Calculated properties

formula & space group & system & theory & remark & result \\
\hline
alpha-cristobalite SiO2 (101) surface carrying 4.9 × 10¹⁴ single silanols/cm² & - & band of the rock of CH3 bonded to Si (mixed with the antisymmetric Si-C stretch of CH3 bonded to Si; the 3rd highest in wavenumber of 3 such; 2 modes per cell) at the reacting site before the step O-SiMe3* + Sn(NMe2)4 → O-Sn(NMe2)3* + SiMe3(NMe2) (earlier: SiMe3(NMe2) binds at O-H and loses NMe2 as HNMe2), 1.6 nm² supercell & PBEsol & such values missed their lab check in r2SCAN+rVV10 & harmonic wavenumber (intensity-weighted mean) 651 cm-1 \\
diamond cubic Si & Fd-3m & Al on Si's site next to N on Si's site, charge -1, Cs symmetry, local vibrational mode: the 2nd highest of 2 & HSE06 at r2SCAN's lattice & - & harmonic wavenumber (64-site cell, one k-point) 640 cm-1 \\